Calculated properties

At the WC level, HgSnSe (space group P4/nmm) shows a calculated E_gap of 0.00 eV.
At the r²SCAN+rVV10 level, Nb₅MoSn₂ (space group No. 115) (-3% biaxial strain in the (001) plane) shows a calculated E_gap of 0.00 eV.
At the vdW-DF2 level, VPd₄Au₃ (space group No. 69) (-3% biaxial strain in the (001) plane) shows a calculated E_gap of 0.00 eV.
At the OFR2 level, HfCuGeSi (space group No. 129) shows a calculated E_gap of 0.00 eV.